Computed values

PBEsol run on Sc₄IrBi₂ in I4/mcm, (100) surface plane, film 11.0 angstroms in thickness finished: work function = 3.8 eV
PBEsol run on MgNiP2O7 in C2 finished: largest on-site spin moment = 1.607 μB
PBEsol run on calcium metagermanate in C2/c, (001) surface plane, film 5.4 angstroms in thickness finished: calculated smallest valence-to-conduction band gap at the same k-point = 3.218 eV
PBEsol+D3 run on CsRbLi₂Br₄ in Imm2 finished: cell volume per atom = 32 Å³/atom
PBEsol run on Zr6MoAg in C2/m (remark: doubtful: it relaxed to a cell whose proportions differ from the given one's by over 8%) finished: c33 = 144.9 GPa, c44 = 52.10 GPa, Poisson's ratio ν_H in the Hill approximation = 0.336, longitudinal sound speed in the polycrystalline material = 4.723 km/s, v_t (polycrystal) = 2.346 km/s, Θ_D (elastic) = 287.1 K
r2SCAN+rVV10 run on La₃FeAl₃Si₂ in P6̄2m, (101̄0) surface plane, film 18.3 angstroms in thickness finished: work function = 2.9 eV
r2SCAN+SOC run on Li₄Ba₃Bi₄ in C2/m, neutral point defect Liᵢ, 33-atom host supercell, chemical potentials taken from the elemental phases (remark: doubtful: it includes the strain energy of another functional's geometry) finished: defect formation energy = 0.2 eV
PBEsol run on ordered Mg₀.₇₅Hg₀.₂₅Se in Cm finished: effective mass of electrons = 0.10 m_e
PBEsol run on K₄BeP₂ in R3̄m, (112̄0) surface plane, film 5.5 angstroms in thickness finished: surface energy per unit area = 0.3 J/m^2
HSE06 run on Pb6SnSe7 in C2/m finished: calculated max. energy gap near E_F = 0.591 eV, calculated electronic gap between occupied and empty levels = 0.591 eV
SevenNet-l3i5 (machine-learned potential) run on Mn₅Ga₆ in Immm finished: softest optical mode frequency at q = 0 (negative if unstable) = 75.62 cm-1
r2SCAN run on α-molybdenum diboride, point defect K_Mo, sublattice concentration 1/8 finished: density of states within about 0.4 eV of the Fermi energy = 0.425 states/eV per atom
LDA run on BaNbRhO₆ in P312, (112̄0) surface plane, film 7.9 angstroms in thickness finished: largest on-site spin moment = 0.392 μB
HSE06 run on MnBiO₄ in Cmmm, (010) surface plane, film 13.5 angstroms in thickness (remark: doubtful: it includes the strain energy of another functional's geometry) finished: surface energy per unit area = 0.8 J/m^2
HSE06 run on TiGa₂, (001)-oriented slab, approx. thickness 12 Å, Al instead of the outermost Ga finished: density of states within about 0.2 eV of the Fermi energy = 0.291 states/eV per atom
r2SCAN run on Y₃Pt₂Ga₄ in C2/m, (001) surface plane, film 15.4 angstroms in thickness finished: work function = 4.0 eV